| Compound | System | Theory | Remark | Result |
|---|---|---|---|---|
| P63/mcm Hf5Ge3(10-10) on P213 FeSi(110) | - | r2SCAN+rVV10 | this method failed a lab check: work of separation | separation work 4.54 J m⁻² |
| substitutional S at the Al(001)/Si(001) interface, on the Si site | incorporated dose: 1.69x10^14 at/cm2 | r2SCAN | the contact is strongly strained; the reference site may not be converged; a lone dopant may differ; an idealized interface; this method failed its lab check | segregation energy relative to bulk silicon -2.51 eV |
| MnPt (110) (P4/mmm)/SrSn (010) (Cmcm) junction | - | r2SCAN+rVV10 | - | separation work 1.60 J m⁻²; d$_{min}$ (film–substrate) 2.71 Å; contact potential difference V$_{CPD}$ 2.41 eV |
| CoAl (110) coating on WSi$_2$ (101) (molybdenum disilicide type) | - | r2SCAN+rVV10 | - | ideal work of separation (W$_{sep}$) 4.05 J m⁻²; metal–substrate work of adhesion W$_a$ (not exceeding 2σ_metal) 4.05 J m⁻²; contact angle θ 59 degrees; vertical distance across the interface 1.79 Å |
| In$_{0.75}$Ga$_{0.25}$As$_{0.3125}$P$_{0.6875}$/In$_{0.9375}$Ga$_{0.0625}$P heterojunction, coherently strained to (110)-oriented GaAs | - | HSE06 + SOC | - | band offset CBM(second layer) − CBM(first layer) 0.050 eV; band offset VBM(first layer) − VBM(second layer) 0.146 eV; computed energy gap of the first layer 1.226 eV; computed energy gap of the second layer 1.421 eV |
| Ta$_2$O$_5$ (100) (C2/c) deposited on PtF$_4$ (100) (Fdd2) | - | r2SCAN+rVV10 with HSE06 band edges | - | band offset VBM(film) − VBM(substrate) -0.27 eV; band offset CBM(film) − CBM(substrate) 1.11 eV |
| RuSb/InP (100) metal-semiconductor junction | - | r2SCAN with HSE06 band edges | this method failed its lab check | E$_c$ − E$_F$ at the interface 0.26 eV; E$_F$ − E$_v$ at the interface 1.07 eV |
| BiBrTe/BiOBr van der Waals heterostructure | - | r2SCAN+rVV10 with HSE06 band edges | this method failed a lab check: barrier for holes | band offset VBM(bottom layer) − VBM(top layer) -2.022 eV |
| a-Zn$_{0.6}$Hf$_{0.4}$O$_{1.4}$/Si interface | - | r2SCAN with hybrid band edges | a learned potential made the glass; this method failed its lab check | band offset CBM(insulator) − CBM(semiconductor) 0.155 eV; band offset VBM(semiconductor) − VBM(insulator) 3.345 eV |
| crystalline MoTiC2 on amorphous HfSiO4 with 7 O/nm² between them | - | r2SCAN | a learned potential made the glass | Φ$_m$,vac (separated metal slab) 5.391 eV |
| crystalline ScTa–a-ZrO$_2$ interface, with 4.5 O/nm² at the interface | - | r2SCAN | a learned potential made the glass | Φ$_m$,vac (separated metal slab) 3.419 eV; work per unit area to separate the interface without relaxation 4.445 J m⁻² |
| I-43d Bi4Ge3O12(100) on Fm-3m LiCl(100) | - | r2SCAN+rVV10 | - | separation work 0.42 J m⁻²; d$_{min}$ (film–substrate) 1.84 Å; interface dipole potential 0.11 eV |
| Zr$_5$Te$_4$ (110) (I4/m)/GaAs (110) (F-43m) junction | - | r2SCAN+rVV10 | this method failed a lab check: work of separation | separation work 0.65 J m⁻² |
| CuInS$_2$ (101) (I-42d) deposited on CuAlSe$_2$ (101) (I-42d), coincidence cell 3 | - | r2SCAN+rVV10 with dielectric-dependent hybrid r2SCAN band edges | this method missed its lab check | band offset VBM(film) − VBM(substrate) 0.46 eV; band offset CBM(film) − CBM(substrate) -0.94 eV |
| W(110) on TeO2(100) (paratellurite structure) | - | r2SCAN+rVV10 | the interface didn't stay intact | vertical distance across the interface 1.11 Å |
| TiPdGe on SiGe(110) | - | r2SCAN | - | interface energy per unit area 0.89 J m⁻² |
| Lu (10-10) (P6$_3$/mmc)/ZrOS (100) (P2$_1$3) junction | - | r2SCAN+rVV10 | - | d$_{min}$ (film–substrate) 2.09 Å; interface dipole potential 1.05 eV |
| SmSI (0001) (R-3m) deposited on Ga$_2$AsP (100) (P-4m2) [zincblende (110)] | - | r2SCAN+rVV10 with HSE06 band edges | 4f levels left out | band offset VBM(film) − VBM(substrate) -1.42 eV; band offset CBM(film) − CBM(substrate) 0.00 eV |
| KNbO$_3$ (100) (Amm2)/PbS (100) (Fm-3m) junction | - | r2SCAN+rVV10 | - | separation work 0.40 J m⁻²; d$_{min}$ (film–substrate) 2.63 Å; interface dipole potential -1.59 eV |
| CaAu5 on Si(111) | - | r2SCAN with HSE06 band edges | this method failed its lab check | E$_c$ − E$_F$ at the interface 0.68 eV; E$_F$ − E$_v$ at the interface 0.44 eV |
| interfacial Cu interstitial, TiSi(111) on Si(001) | incorporated dose: 1.12x10^14 at/cm2 | HSE06 | another sort of site lies lower; a nearly equal site gives another shift; an idealized interface; the same calculation in r2SCAN failed its lab check | segregation energy relative to bulk silicon -1.62 eV; interfacial segregation energy relative to bulk TiSi -2.34 eV; partitioning energy (bulk TiSi minus bulk Si) 0.72 eV; Δφ$_{Bn}$, doped minus clean interface -0.13 eV |
| amorphous Ta1O2.14N0.24 on InAs | - | dielectric-dependent PBE0 | a learned potential made the glass; this method failed its lab check | computed electronic band gap of the insulating layer 4.783 eV |
| Y$_3$Cu–a-ZrO$_2$ interface | - | r2SCAN with HSE06 band edges | a learned potential made the glass; doubtful | E$_F$ − E$_v$ at the interface 4.34 eV |
| C (110) (Fd-3m)/ScPtSb (110) (F-43m) junction | - | r2SCAN+rVV10 | - | d$_{min}$ (film–substrate) 2.18 Å |